First-principles data

| Crystal | Symmetry | Case | Method | Remark | Result |
|---|---|---|---|---|---|
| 3C-SiC | - | substitutional manganese on the silicon site (Mn_Si), spin-polarized, total moment 2 μB at charge state +1 and 3 μB at charge state 0 | HSE06 + one-dimensional multiphonon theory | the carrier changes its orbital on the way; other routes probably dominate; such values missed their lab check badly, and real capture can be far faster | σ_p(T = 300 K) for direct multiphonon capture of a hole at a defect of charge 0 1e-18 cm²; σ_p(T = 150 K) for direct multiphonon capture of a hole at a defect of charge 0 9.8e-19 cm²; σ_p(T = 450 K) for direct multiphonon capture of a hole at a defect of charge 0 1.6e-18 cm²; direct multiphonon rate coefficient for hole capture at T = 300 K into the defect with initial charge q = 0 9.3e-12 cm³/s; local Arrhenius activation energy of the cross-section for capturing a hole at charge 0, near 300 K 0.02 eV |
| alpha-Al2O3 | - | hafnium–hydrogen complex (Hf_Al–H_i), spin-polarized, total moment 0 μB at charge state 0 and 1 μB at charge state -1 | HISS + one-dimensional multiphonon theory with HSE06 coupling | from an extrapolated curve; such values missed their lab check badly, and real capture can be far faster | direct nonradiative multiphonon electron capture cross section at T = 300 K, initial charge state 0 5.1e-16 cm² |
| monoclinic HfO2 | P21/c | La on Hf's site next to interstitial Cu, net spin 1 μB at charge +1 and 0 μB at charge 0 | HISS + one-dimensional multiphonon theory with HSE06 coupling | one vibration describes it poorly; the host also self-traps holes; from an extrapolated curve; depends on where the coupling is taken; such values missed their lab check badly, and real capture can be far faster | σ_p(T = 300 K) for direct multiphonon capture of a hole at a defect of charge 0 2.9e-20 cm² |
| rutile (TiO2) | - | substitutional nickel on the titanium site (Ni_Ti), spin-polarized, total moment 1 μB at charge state -1 and 2 μB at charge state -2 | r²SCAN + one-dimensional multiphonon theory with HSE06 coupling | the carrier changes its orbital on the way; depends on the cell's size; such values missed their lab check badly, and real capture can be far faster | direct nonradiative multiphonon electron capture cross section at T = 300 K, initial charge state -1 1.6e-16 cm² |